Within PBEsol on HSE06 geometries, the model's 33 Si atoms bonded to four O in the amorphous SiO2 in a stack of model 2 of the SiO2/Si(111) interface (remark: atoms' shifts narrowly missed their lab check; one small model of the interface; the frozen core made Si's shifts 12% too large in test molecules; includes this model's interface dipole) is found to have a mean initial-state Si 2p BE shift vs. the mean line inside the Si of 1.38 eV, a lowest initial-state shift ΔE_B of the Si 2p level relative to its mean in the interior of the silicon of 1.07 eV and a highest initial-state silicon 2p binding energy minus the corresponding mean inside the Si of 1.76 eV.

aqueous-phase hydrolysis of the Si–O linkage in Si(OSiH3)2(CH3)-OSiH3, a cluster mimicking a low-dielectric-constant organosilicate, with the assistance of H2SO4 (explicit solvation by 3 extra waters, 1 molar etchant in preassociated form, associative channel) was studied in PBE0-D3(BJ)/SMD//B3LYP-D4 (remark: this method missed its lab check; in ωB97M-V/SMD it lies below a neighboring minimum, so is no barrier from that side), where its G(TS1) − ΣG(isolated reactants) at 25 °C (Si–O bond formation and 2 H transfers) equals 84.0 kJ mol⁻¹.

gaseous CH2BrI⁺ (doublet, rearranged, cation of: bromoiodomethane) was studied in ωB97X-D3(BJ), where its zero-point energy E_ZP equals 0.764 eV, its lowest vibrational frequency in the harmonic approximation equals 163 cm^-1 and its harmonic wavenumber of the highest-frequency mode equals 3277 cm^-1.

Within r2SCAN+rVV10, the 180° domain wall on the (10-10) plane in wurtzite Al0.574Mg0.213Zr0.213N (IDB* boundary (zigzag), random-alloy model with 216 sites, one configuration only) is found to have an a-axis lattice constant of the single-domain state of 3.290 Å and a c-axis lattice constant of the single-domain state of 5.029 Å.